[PBEsol] CrRe3Fe2Al2 [Fmmm] (remark: doubtful: the cell and its end members may not have kept one structure): mixing energy relative to Cr2FeAl and Re2FeAl in the Pmmm structure = -1.841 meV/atom
[PBEsol] Cr3ReFe2Al2 [Fmmm] (remark: doubtful: the cell and its end members may not have kept one structure): mixing energy relative to Cr2FeAl and Re2FeAl in the Pmmm structure = -39.40 meV/atom
[optB88-vdW] CrReFeAl [Pmmm] (remark: doubtful: it includes the strain energy of another functional's geometry): mixing energy relative to Cr2FeAl and Re2FeAl in the Pmmm structure = -5.819 meV/atom